DFT results

## NdFeSi in P4/nmm
r2SCAN meta-GGA results
5d orbital population per Nd atom (occupied states): 2.4
centre of gravity of the occupied Nd 5d states with respect to the Fermi energy: -2.13 eV
3d orbital population per Fe atom (occupied states): 6.8
centre of gravity of the occupied Fe 3d states with respect to the Fermi energy: -2.56 eV
3p orbital population per Si atom (occupied states): 3.1
centre of gravity of the occupied Si 3p states with respect to the Fermi energy: -2.91 eV

## Na2Ca4ZrNbSi4O17F in P21
r2SCAN meta-GGA results
2p orbital population per O atom (occupied states): 5.2
barycentre of the filled part of the O 2p band referenced to the valence band edge Ev: -2.19 eV
2p orbital population per F atom (occupied states): 5.8
barycentre of the filled part of the F 2p band referenced to the valence band edge Ev: -2.97 eV

## NbGe2 in P6422
r2SCAN meta-GGA results
4d orbital population per Nb atom (occupied states): 4.5
centre of gravity of the occupied Nb 4d states with respect to the Fermi energy: -2.65 eV
4s orbital population per Ge atom (occupied states): 1.3
centre of gravity of the occupied Ge 4s states with respect to the Fermi energy: -8.85 eV
4p orbital population per Ge atom (occupied states): 2.6
centre of gravity of the occupied Ge 4p states with respect to the Fermi energy: -4.00 eV

## Sn4AsSe6 in Cc
r2SCAN+rVV10 results
5s orbital population per Sn atom (occupied states): 1.8
centre of gravity of the occupied Sn 5s states with respect to the Fermi energy: -6.04 eV
5p orbital population per Sn atom (occupied states): 1.8
4s orbital population per As atom (occupied states): 1.7
centre of gravity of the occupied As 4s states with respect to the Fermi energy: -11.40 eV
4p orbital population per As atom (occupied states): 3.0

## C11H9AgCl4N2O2 in P21
r2SCAN+rVV10 results
2p orbital population per N atom (occupied states): 3.0
barycentre of the filled part of the N 2p band referenced to the valence band edge Ev: -6.72 eV
1s orbital population per H atom (occupied states): 0.6
barycentre of the filled part of the H 1s band referenced to the valence band edge Ev: -5.92 eV
3p orbital population per Cl atom (occupied states): 5.0
barycentre of the filled part of the Cl 3p band referenced to the valence band edge Ev: -4.54 eV

## BaLa2Zn6 in P6/mmm
r2SCAN meta-GGA results
3d orbital population per Zn atom (occupied states): 10
centre of gravity of the occupied Zn 3d states with respect to the Fermi energy: -7.27 eV

## La3CuGe in C2/m
r2SCAN meta-GGA results
5d orbital population per La atom (occupied states): 2.2
centre of gravity of the occupied La 5d states with respect to the Fermi energy: -1.48 eV
4f orbital population per La atom (occupied states): 0.1
centre of gravity of the occupied La 4f states with respect to the Fermi energy: -1.17 eV
3d orbital population per Cu atom (occupied states): 9.6
centre of gravity of the occupied Cu 3d states with respect to the Fermi energy: -3.31 eV

## SrCaNi2As2 in P-3m1
r2SCAN meta-GGA results
3d orbital population per Ni atom (occupied states): 9.0
centre of gravity of the occupied Ni 3d states with respect to the Fermi energy: -1.48 eV
4s orbital population per As atom (occupied states): 1.7
centre of gravity of the occupied As 4s states with respect to the Fermi energy: -11.06 eV
4p orbital population per As atom (occupied states): 4.4
centre of gravity of the occupied As 4p states with respect to the Fermi energy: -3.09 eV

## Cs2PaI2Br4 in C2/m
r2SCAN+rVV10 results
5p orbital population per Cs atom (occupied states): 6.0
barycentre of the filled part of the Cs 5p band referenced to the valence band edge Ev: -8.80 eV
6d orbital population per Pa atom (occupied states): 2.3
5f orbital population per Pa atom (occupied states): 1.8
barycentre of the filled part of the Pa 5f band referenced to the valence band edge Ev: -1.21 eV
5p orbital population per I atom (occupied states): 5.4

## KPb2SbCl8 in P2/m
r2SCAN+rVV10 results
3p orbital population per K atom (occupied states): 6.0
barycentre of the filled part of the K 3p band referenced to the valence band edge Ev: -12.23 eV
6s orbital population per Pb atom (occupied states): 2.0
barycentre of the filled part of the Pb 6s band referenced to the valence band edge Ev: -6.63 eV
6p orbital population per Pb atom (occupied states): 1.2
5s orbital population per Sb atom (occupied states): 1.9

## Y5Al3C4 in P4/mbm
r2SCAN meta-GGA results
4d orbital population per Y atom (occupied states): 1.9
3p orbital population per Al atom (occupied states): 2.0
2p orbital population per C atom (occupied states): 3.5
centre of gravity of the occupied C 2p states with respect to the Fermi energy: -2.57 eV

## K2Pb2US6 in C2/m
r2SCAN+rVV10 results
3p orbital population per K atom (occupied states): 6.0
barycentre of the filled part of the K 3p band referenced to the valence band edge Ev: -13.08 eV
6s orbital population per Pb atom (occupied states): 1.9
barycentre of the filled part of the Pb 6s band referenced to the valence band edge Ev: -6.25 eV
6p orbital population per Pb atom (occupied states): 1.5
6d orbital population per U atom (occupied states): 2.9

## Y3Ag in Immm
r2SCAN meta-GGA results
4d orbital population per Y atom (occupied states): 2.1
centre of gravity of the occupied Y 4d states with respect to the Fermi energy: -1.06 eV
4d orbital population per Ag atom (occupied states): 9.7
centre of gravity of the occupied Ag 4d states with respect to the Fermi energy: -5.13 eV

## Ti2Fe2Pt2GaAl in P-4m2
r2SCAN meta-GGA results
3d orbital population per Ti atom (occupied states): 2.9
centre of gravity of the occupied Ti 3d states with respect to the Fermi energy: -2.46 eV
3d orbital population per Fe atom (occupied states): 6.9
centre of gravity of the occupied Fe 3d states with respect to the Fermi energy: -1.71 eV
5d orbital population per Pt atom (occupied states): 8.9
centre of gravity of the occupied Pt 5d states with respect to the Fermi energy: -4.58 eV

## SrFeP in P4/nmm
r2SCAN+rVV10 results
3d orbital population per Fe atom (occupied states): 6.9
centre of gravity of the occupied Fe 3d states with respect to the Fermi energy: -2.79 eV
3p orbital population per P atom (occupied states): 4.3
centre of gravity of the occupied P 3p states with respect to the Fermi energy: -4.11 eV

## C26H22N4O10Zn2 in P-1
r2SCAN+rVV10 results
2p orbital population per C atom (occupied states): 2.6
barycentre of the filled part of the C 2p band referenced to the valence band edge Ev: -5.28 eV
2p orbital population per O atom (occupied states): 4.7
barycentre of the filled part of the O 2p band referenced to the valence band edge Ev: -3.79 eV

## Er(SeO3)Cl in Pnma
r2SCAN meta-GGA results
5d orbital population per Er atom (occupied states): 1.2
barycentre of the filled part of the Er 5d band referenced to the valence band edge Ev: -2.71 eV
4p orbital population per Se atom (occupied states): 2.1
barycentre of the filled part of the Se 4p band referenced to the valence band edge Ev: -4.57 eV
3p orbital population per Cl atom (occupied states): 5.5
barycentre of the filled part of the Cl 3p band referenced to the valence band edge Ev: -1.15 eV

## BaAu6Zn12 in R-3m
r2SCAN meta-GGA results
5p orbital population per Ba atom (occupied states): 6.0
centre of gravity of the occupied Ba 5p states with respect to the Fermi energy: -13.94 eV
5d orbital population per Au atom (occupied states): 9.8
centre of gravity of the occupied Au 5d states with respect to the Fermi energy: -5.13 eV
3d orbital population per Zn atom (occupied states): 10
centre of gravity of the occupied Zn 3d states with respect to the Fermi energy: -7.55 eV

## BiCuS in Pnma
r2SCAN meta-GGA results
3p orbital population per S atom (occupied states): 4.8
centre of gravity of the occupied S 3p states with respect to the Fermi energy: -4.52 eV

## La3YPt4 in P-1
r2SCAN meta-GGA results
5d orbital population per Pt atom (occupied states): 9.0
centre of gravity of the occupied Pt 5d states with respect to the Fermi energy: -3.40 eV

## Ti2Se3 in P-31c
r2SCAN meta-GGA results
3d orbital population per Ti atom (occupied states): 2.8
centre of gravity of the occupied Ti 3d states with respect to the Fermi energy: -2.75 eV
4p orbital population per Se atom (occupied states): 4.6
centre of gravity of the occupied Se 4p states with respect to the Fermi energy: -3.86 eV

## Ag2ScSn3Te6 in C2/m
r2SCAN+rVV10 results
5p orbital population per Sn atom (occupied states): 2.0
5s orbital population per Te atom (occupied states): 1.8
centre of gravity of the occupied Te 5s states with respect to the Fermi energy: -11.40 eV
5p orbital population per Te atom (occupied states): 4.5
centre of gravity of the occupied Te 5p states with respect to the Fermi energy: -2.87 eV

## Lu5Tl3 in P63/mcm
r2SCAN meta-GGA results
5d orbital population per Lu atom (occupied states): 1.9
centre of gravity of the occupied Lu 5d states with respect to the Fermi energy: -1.67 eV
4f orbital population per Lu atom (occupied states): 14
centre of gravity of the occupied Lu 4f states with respect to the Fermi energy: -5.22 eV
6s orbital population per Tl atom (occupied states): 1.2
centre of gravity of the occupied Tl 6s states with respect to the Fermi energy: -6.94 eV

## ScTi2SnN in P4/mmm
r2SCAN meta-GGA results
5p orbital population per Sn atom (occupied states): 3.3
centre of gravity of the occupied Sn 5p states with respect to the Fermi energy: -3.24 eV
2p orbital population per N atom (occupied states): 4.2
centre of gravity of the occupied N 2p states with respect to the Fermi energy: -5.16 eV

## Fr3CrH6 in Fm-3m
r2SCAN meta-GGA results
3d orbital population per Cr atom (occupied states): 4.8
barycentre of the filled part of the Cr 3d band referenced to the valence band edge Ev: -0.59 eV
1s orbital population per H atom (occupied states): 1.4
barycentre of the filled part of the H 1s band referenced to the valence band edge Ev: -1.56 eV

## C16H18N2O9 in P1
r2SCAN+rVV10 results
2p orbital population per C atom (occupied states): 2.6
barycentre of the filled part of the C 2p band referenced to the valence band edge Ev: -5.10 eV
1s orbital population per H atom (occupied states): 0.5
barycentre of the filled part of the H 1s band referenced to the valence band edge Ev: -6.78 eV
2p orbital population per O atom (occupied states): 4.8
barycentre of the filled part of the O 2p band referenced to the valence band edge Ev: -3.96 eV

## Rb2IrNb3O12 in R-3m
r2SCAN meta-GGA results
4p orbital population per Rb atom (occupied states): 6.0
centre of gravity of the occupied Rb 4p states with respect to the Fermi energy: -9.68 eV
5d orbital population per Ir atom (occupied states): 5.8
centre of gravity of the occupied Ir 5d states with respect to the Fermi energy: -5.77 eV
4d orbital population per Nb atom (occupied states): 2.5
centre of gravity of the occupied Nb 4d states with respect to the Fermi energy: -3.93 eV

## Y5Ru2Sn in I4/mcm
r2SCAN meta-GGA results
4d orbital population per Y atom (occupied states): 1.9
centre of gravity of the occupied Y 4d states with respect to the Fermi energy: -1.91 eV
4d orbital population per Ru atom (occupied states): 7.6
centre of gravity of the occupied Ru 4d states with respect to the Fermi energy: -1.90 eV
5s orbital population per Sn atom (occupied states): 1.4
centre of gravity of the occupied Sn 5s states with respect to the Fermi energy: -7.65 eV

## Ni9InSi2 in P4/mmm
r2SCAN meta-GGA results
3d orbital population per Ni atom (occupied states): 8.9
centre of gravity of the occupied Ni 3d states with respect to the Fermi energy: -1.99 eV
5s orbital population per In atom (occupied states): 1.3
centre of gravity of the occupied In 5s states with respect to the Fermi energy: -6.67 eV
5p orbital population per In atom (occupied states): 2.4
centre of gravity of the occupied In 5p states with respect to the Fermi energy: -4.15 eV

## TlLa2NpO8 in P2/m
r2SCAN meta-GGA results
2p orbital population per O atom (occupied states): 4.6
barycentre of the filled part of the O 2p band referenced to the valence band edge Ev: -1.99 eV

## Sr3In4Ge4 in Immm
r2SCAN meta-GGA results
5s orbital population per In atom (occupied states): 1.3
centre of gravity of the occupied In 5s states with respect to the Fermi energy: -5.28 eV
5p orbital population per In atom (occupied states): 2.0
centre of gravity of the occupied In 5p states with respect to the Fermi energy: -3.71 eV
4s orbital population per Ge atom (occupied states): 1.6
centre of gravity of the occupied Ge 4s states with respect to the Fermi energy: -8.14 eV

## Dy3Co6Sn5 in Immm
r2SCAN meta-GGA results
5d orbital population per Dy atom (occupied states): 2.3
centre of gravity of the occupied Dy 5d states with respect to the Fermi energy: -2.58 eV
3d orbital population per Co atom (occupied states): 7.8
centre of gravity of the occupied Co 3d states with respect to the Fermi energy: -2.23 eV
5s orbital population per Sn atom (occupied states): 1.4
centre of gravity of the occupied Sn 5s states with respect to the Fermi energy: -8.01 eV